DFT results

compound & space group & method & result \\
\hline
InGd₃O₆ & Ia3̄ & Meep, on r2SCAN with the gap of HSE06 & wire-grid PER at 193 nm 18.1 dB; wire-grid polarizer transmittance at 193 nm 32 % \\
BiMg₂O₆As(110) surface & Cmcm & DFT (r2SCAN) & surface energy 0.94 J m-2 \\
DySe & Fm-3m & r2SCAN with the coupling to phonons & electronic heat capacity coefficient calculated with r2SCAN, after any correction for spin-orbit interaction 4.26 mJ/(mol K²) \\
rosiaite-type calcium metaantimonate(0001) surface & - & DFT (r2SCAN) & VBM depth below vacuum 5.68 eV \\